crystal, space group, functional, 450 nm reflectance [%], 550 nm reflectance [%], 633 nm reflectance [%], 650 nm reflectance [%]
cubic Ba2MnReO6, Fm-3m, r2SCAN+U, 19, 15, 13, 13
orthorhombic TaW, Cmmm, r2SCAN, 52, 55, 57, 57
tetragonal Ba2MgPd4Sb3, P-4m2, r2SCAN, 34, 47, 53, 54
LaMg4Ni2, P42/mnm, r2SCAN, 66, 61, 63, 65
rhombohedral Y8ZnAs3Te4, R-3m, r2SCAN+rVV10, 32, 26, 23, 24
tetragonal LaSc2Au3, P4/mmm, r2SCAN, 39, 52, 49, 52
tetragonal Rh4Ga3Sn, I4/mmm, r2SCAN, 48, 48, 49, 49
SrRhGe3, I4mm, r2SCAN, 45, 45, 63, 65
tetragonal Hf5Rh4Zn, P4/mmm, r2SCAN, 36, 50, 55, 56
monoclinic Ba3Zn2Si4, C2/m, r2SCAN, 39, 39, 39, 39
tetragonal Pd9PtGa2, P4/mmm, r2SCAN, 59, 63, 67, 68
orthorhombic HoCd3, Cmcm, r2SCAN, 53, 59, 62, 63
trigonal Sr9Bi3N2, P-3m1, r2SCAN+rVV10, 36, 28, 18, 17
orthorhombic Ag2Au7Al2, Imm2, r2SCAN, 64, 75, 78, 79
monoclinic Ca3Cu4Al2, C2/m, r2SCAN, 64, 66, 63, 63
tetragonal La2ScZn3Ga4, P-4m2, r2SCAN, 55, 57, 61, 61
TaNiZn, Pmma, r2SCAN, 55, 55, 57, 57
Sr2Sc2Sb2S, I4/mmm, r2SCAN+rVV10, 38, 34, 33, 32
orthorhombic LaMg4Ag2, Cmmm, r2SCAN, 63, 66, 74, 74
BaCuGa6, P4/mmm, r2SCAN, 61, 57, 56, 57
RuRhSn4, I4/mcm, r2SCAN, 43, 43, 47, 48
hexagonal MgHfB4, P6/mmm, r2SCAN, 35, 33, 39, 41
tetragonal SrPtBi, I41md, r2SCAN+rVV10, 39, 41, 43, 43
monoclinic Sc2Pd2Ga3Ge, Cm, r2SCAN, 51, 53, 54, 54